When the SiO/Mo(111) adsorption system is calculated with r2SCAN+rVV10//rev-vdW-DF2 (remark: the same calculation in rev-vdW-DF2 missed its lab check on binding energies), the harmonic free energy of adsorption at 10 Pa and 200 °C is -3.49 eV, the harmonic free energy of adsorption at 10 Pa and 300 °C is -3.24 eV and the harmonic free energy of adsorption at 10 Pa and 400 °C is -3.00 eV.
When the reaction O-H* + Si(nPr)Cl3 → O-SiCl3* + C3H8 (first ligand exchange) on a-SiO2 with 4.1 OH/nm² (1.45 nm² cell) is calculated with transition-state theory on ωB97M-V//r2SCAN+rVV10 (remark: r2SCAN+rVV10 missed its lab check on barriers; one patch of a glass that a learned potential made), the log10 k (s⁻¹) for barrier crossing from the adsorbed state, 300 °C is -7.0 and the log10 k (s⁻¹) for barrier crossing from the adsorbed state, 400 °C is -4.2.
We ran r2SCAN on r2SCAN+rVV10 geometries on the reaction Hf-O + NH3 → Hf-NH2 + H-O of one molecule with one Hf-O bond in a-HfO2 (at one 2.04 Å bond picked as typical, with the attacked Hf bonded to 6 O, and the leaving O to 3 Hf at angles of 103° and 140° to the bond) (remark: barely checked against measurements; a learned potential made the glass; other bonds change too; probably about 0.2 eV too low, to judge by coupled cluster on molecules; the search is unsure in glasses with a metal; the attacked bond doesn't fully break; counted from a lower form of the glass) and found that its reaction barrier measured from the free molecule and the empty glass is 3.07 eV.
When the reaction Hf(MeCp)2Me(OMe) → C14H19HfO* + H* (by C-H scission; Hf(MeCp)2Me(OMe) = methoxo(methyl)bis(methylcyclopentadienyl)hafnium) at a full inhibitor layer of ethanol (bound by EtOH → C2H5O* + ½ H2; 5.7 per nm²) on clean (0001) facet of Ru (1.57 nm² cell) is calculated with optB88-vdW//r2SCAN+rVV10 (remark: not checked against measurements), the ΔE_rxn (separated reactants → adsorbed products) is 0.65 eV.